{"compound": "an extra W atom in hydrogenated amorphous silicon, with 10% H", "system": "charge +1, mean over cells' lowest sites", "method": "r2SCAN", "remark": "this method missed its lab check; a learned potential made the glass; charge or spin leaves the guest in some cells", "distance from W to its nearest atom [Å]": 2.20}
{"compound": "interstitial W impurity in carbon-doped silicon oxide (SiCOH) with 2 CH3 per 3 Si", "system": "defect charge 0, energetically preferred site of each cell, arithmetic mean over cells", "method": "r2SCAN", "remark": "this method missed its lab check; the glass is a bond-switching model", "distance from W to its nearest atom [Å]": 1.68}
{"compound": "Si", "space_group": "Fd-3m", "system": "interstitial W at the perfect 60° dislocation, Burgers vector 1/2⟨110⟩, line along ⟨110⟩, glide plane (111), core structure: glide set, with a 5/7 ring and its core atoms paired along the line, one defect per 15.4 Å of line", "method": "r2SCAN", "distance from W to its nearest atom (at the core, charge 0) [Å]": 2.40, "Löwdin charge of W (at the core, charge 0) [e]": 0.18, "distance of its best site from the core's centre (charge 0) [Å]": 5.0, "excess Voronoi volume of its best site in the clean core (charge 0) [%]": 2.0}